Computed values

CaPd2GaSi (space group P4/nmm); r²SCAN; L*: 87; CIELAB a* (+ red, − green): -1; CIELAB yellow-blue coordinate b*: 9; chroma C*: 9
Y4NiIn3 (space group P4/mmm); r²SCAN; nearest-neighbour Y–Ni distance: 2.94 Å; nearest-neighbour Y–In distance: 3.27 Å
La2YNi2 (space group Cmmm); r²SCAN; 5d-projected electron count per La site in the occupied bands: 2.4; La 5d-band center vs. E_F (occupied states): -1.83 eV; 4f-projected electron count per La site in the occupied bands: 0.2; La 4f-band center vs. E_F (occupied states): -1.46 eV; 4d-projected electron count per Y site in the occupied bands: 1.9; Y 4d-band center vs. E_F (occupied states): -1.16 eV
C13H28N2O13 (space group P1); r²SCAN+rVV10; n-type DOS effective mass: 2.5 m₀; effective density of states at the conduction band edge at 300 K: 9.6e+19 per cm³; energy separation to the next conduction band: 0.26 eV; hole effective mass: 11 m₀; valence band DOS mass: 7.5 m₀; valence-band effective DOS at 300 K: 5.2e+20 per cm³
V2MoRh3 (space group P4/mmm); r²SCAN; ω_p: 6.59 eV; r.m.s. Fermi speed: 5.02 ×10⁵ m/s; interconnect figure of merit ρλ: 6.21 ×10⁻¹⁶ Ω m²; minimum plasma frequency: 5.53 eV; largest principal plasma frequency: 7.06 eV; ρ_0λ along the best axis: 5.23 ×10⁻¹⁶ Ω m²
γ-SeO2 (space group Pmc21); r²SCAN+rVV10; electron mass parallel to the a-axis: 0.46 m₀; electron mass parallel to the b-axis: 1.4 m₀; electron effective mass along the c axis: 7.4 m₀
Cs3LiP2O7 (space group C222_1); HSE06; calculated minimum direct energy gap: 6.50 eV; calculated E_g^SOC: 6.48 eV
CsRbNaAs (space group P-3m1); r²SCAN+rVV10 shifted to the HSE06 gap; calculated excess of the optical onset over the energy gap: 0.27 eV; direct absorption edge (α = 10 μm⁻¹): 1.88 eV; coefficient of direct absorption for 589 nm light: 30 per μm; theoretical maximum power conversion efficiency of a 0.5 μm thick solar cell from direct absorption: 22.4 %